DFT results

## hydroxylated monoclinic ZrO2(001), with 7.5 bridging OH per nm², etch step *Zr + *OH + HCl(g) + H2O(g) → *Zr-Cl + H2O(g) + H2O(g) (HCl turning OH into H2O, with H2O as the proton's relay), 1.07 nm² cell
HSE06-D3(BJ)//r²SCAN+rVV10 results
remark: not checked against measurements; a better way to the gas may need less
desorption energy of both gaseous products: 1.82 eV

## α-quartz SiO2(10-10) with 7.6 vicinal silanols per nm², etch step (*O)Si(OH)3 + H2O(g) + H2O(g) → *OH + H2O(g) + Si(OH)4(g) (H2O breaking the last Si-O back bond, with a second H2O as the proton's relay; once the site has reacted with 2 H2O), 1.31 nm² cell
RPBE//r²SCAN+rVV10 results
remark: not checked against measurements; a better way to the gas may need less; other bonds change too
desorption energy of both gaseous products: 0.40 eV